Relaxed structures from a DFT study of the reaction CH3CH(CH3)OH* → CH3C(CH3)OH* + H* on Mo(110) precovered with 1.8 CH2CHCHCH2 per nm²

They can include metastable forms and reference structures, such as a clean host or a free molecule. Learned potentials proposed many of the starting structures, and made any amorphous part.

A slab (C8H12Mo64), relaxed in rev-vdW-DF2 with the first 32 atoms held:
84
Lattice="10.9074 0 0 -3.6358 10.2836 0 0 0 25" pbc="T T F"
Mo 0 0 6
Mo 2.727 0 6
Mo 5.454 0 6
Mo 8.181 0 6
Mo -0.909 2.571 6
Mo 1.818 2.571 6
Mo 4.545 2.571 6
Mo 7.272 2.571 6
Mo -1.818 5.142 6
Mo 0.909 5.142 6
Mo 3.636 5.142 6
Mo 6.363 5.142 6
Mo -2.727 7.713 6
Mo 0 7.713 6
Mo 2.727 7.713 6
Mo 5.454 7.713 6
Mo 0.909 1.285 8.226
Mo 3.636 1.285 8.226
Mo 6.363 1.285 8.226
Mo 9.089 1.285 8.226
Mo 0 3.856 8.226
Mo 2.727 3.856 8.226
Mo 5.454 3.856 8.226
Mo 8.181 3.856 8.226
Mo -0.909 6.427 8.226
Mo 1.818 6.427 8.226
Mo 4.545 6.427 8.226
Mo 7.272 6.427 8.226
Mo -1.818 8.998 8.226
Mo 0.909 8.998 8.226
Mo 3.636 8.998 8.226
Mo 6.363 8.998 8.226
Mo 3.66 5.159 10.428
Mo -0.016 7.713 10.439
Mo 2.7 7.701 10.421
Mo 1.834 2.55 10.462
Mo -0.902 2.586 10.462
Mo 4.562 2.576 10.469
Mo 7.278 2.569 10.458
Mo -1.813 5.137 10.471
Mo 0.923 5.132 10.479
Mo 6.381 5.133 10.456
Mo 5.436 7.698 10.485
Mo 8.159 7.727 10.489
Mo -0.9 10.279 10.452
Mo 1.808 10.283 10.492
Mo 4.564 10.281 10.472
Mo 7.254 10.264 10.459
Mo 0.936 1.263 12.549
Mo 9.101 1.316 12.603
Mo 5.529 3.818 12.595
Mo -0.003 3.876 12.644
Mo 8.184 3.869 12.632
Mo -0.905 6.421 12.609
Mo 1.773 6.417 12.576
Mo 4.604 6.37 12.558
Mo 7.279 6.422 12.62
Mo -1.796 8.955 12.584
Mo 0.878 9.022 12.626
Mo 6.357 1.29 12.653
Mo 2.739 3.874 12.663
Mo 3.613 8.975 12.677
Mo 3.594 1.308 12.768
Mo 6.315 9.044 12.768
C 9.512 0.037 14.603
C 2.231 1.308 14.593
C 1.819 3.803 14.602
C 2.395 5.157 14.551
C 2.297 8.919 14.577
C 3.378 9.915 14.598
H 9.227 1.131 14.712
H 1.105 1.26 14.676
C 2.736 2.67 14.758
H 1.615 5.934 14.753
H 1.289 9.37 14.775
C 4.744 9.416 14.771
H 6.786 0.698 14.859
H 0.741 3.679 14.886
H 3.307 5.344 15.137
H 2.641 0.527 15.246
H 2.443 8.02 15.188
H 6.747 10.151 15.248
H 3.62 2.825 15.387
H 4.877 8.529 15.401
